The reaction [C2H5O]* + MoOCl4 → Cl* + [C2H5O]MoOCl3 at a full inhibitor layer of ethanol (bound by EtOH → C2H5O* + ½ H2; 6.7 per nm²) on bare TiN(100) (1.78 nm² cell) was studied in rev-vdW-DF2//r2SCAN+rVV10 (remark: not checked against measurements), where its reaction energy (from the separated reactants to the separated products) equals -0.50 eV.
Cu(cyclo[CCH2CH2CHCHCH2CH2CH]) adsorbed on Al-terminated θ-CuAl2(001) was studied in RPBE//rev-vdW-DF2 (remark: the same calculation in rev-vdW-DF2 missed its lab check; the surface itself rearranges), where its formation energy (against Cu(s), CH4(g) and H2(g)) equals 9.84 eV.